At the HISS level, a (100) slab of Ag$_{2}$Sn intermetallic (about 7 Å thick) shows a calculated band gap of 0.00 eV.
According to DFT (PBEsol), a (110) slab of Ta$_{3}$Ni$_{2}$ intermetallic (No. 139) (6.7 Å film) has a density of states within about 0.2 eV of the Fermi level of 1.313 states/eV per atom.
At the optB88-vdW level, Zr$_{6}$VGa$_{2}$ intermetallic (No. 189) shows a density of states within about 0.2 eV of the Fermi level of 1.024 states/eV per atom.
At the LDA+U level, a (010) slab of lithium manganese fluoride LiMnF$_{4}$ (No. 14) (11.6 Å film) shows a net magnetic moment of 0.67 μB/atom.
At the DD-r2SCANH level, a Sn$_{Zr}$ center in SrZrGeO$_{5}$ (No. 15) (1 in 4) shows a calculated widest gap near the Fermi level of 6.827 eV and a calculated gap between filled and empty levels of 6.827 eV.
At the DFT (PBEsol) level, a neutral Sr vacancy in Sr6Ga5N (R-3c) (24-atom cell) shows a density of states within about 0.4 eV of the Fermi level of 0.374 states/eV per atom.
According to PET-MAD-S 1.6+D3(BJ) (machine-learned potential), Mg4NbSbAs6 (Cm, #8) has an elastic Debye temperature of 204.8 K.
At the DFT (PBEsol) level, a neutral Al$_{Ga}$ center (site 1 of 2) in indium gallium aluminum nitride InGa$_{6}$AlN$_{8}$ (No. 115) (32-atom cell, from the pure elements) shows a formation energy of -1.73 eV.
According to DFT (PBEsol), a neutral V$_{Y}$ center in YZrMo$_{4}$ intermetallic (No. 216) (24-atom cell) has a density of states within about 0.4 eV of the Fermi level of 1.038 states/eV per atom.
According to r2SCAN+rVV10, a neutral V$_{Te}$ center (site 1 of 3) in Pb$_{5}$CdSe$_{3}$Te$_{3}$ (No. 156) (36-atom cell) has a calculated widest gap near the Fermi level of 0.355 eV and a calculated gap between filled and empty levels of 0.355 eV.
At the GLLB-SC level, a sheet of Janus SnSSe (P3m1) (3 layers) shows a hole mass (harmonic mean over directions) of 0.440 m_e.
At the optB88-vdW level, Ag substituting for Cu in La3CuSnS7 (P63) (1 in 4) (remark: doubtful: it includes the strain energy of another functional's geometry) shows a substitution energy of 0.43 eV.
At the DFT (PBEsol) level, CoPt$_{4}$Zn intermetallic (No. 123) shows a density of states within about 0.2 eV of the Fermi level of 0.699 states/eV per atom, a spin polarisation near the Fermi level of -34.85 %, a shear modulus (Hill average) of 94.36 GPa, a Young's modulus (Hill average) of 251.3 GPa, an elastic constant C11 of 441.1 GPa and an elastic constant C12 of 129.1 GPa.
According to r2SCAN meta-GGA, a neutral He$_{i}$ center in tantalum cobalt silicide Ta$_{4}$CoSi (No. 124) (24-atom cell) has a density of states within about 0.4 eV of the Fermi level of 0.645 states/eV per atom.
At the DFT (PBEsol) level, the rubidium ruthenium iodide Rb$_{2}$RuI$_{6}$ (No. 225) shows a formation energy of -0.88 eV/atom.
According to DFT (PBEsol), Ru10CuRh5Pt4 (Cm) (middle pair) has a density of states within about 0.4 eV of the Fermi level of 1.115 states/eV per atom.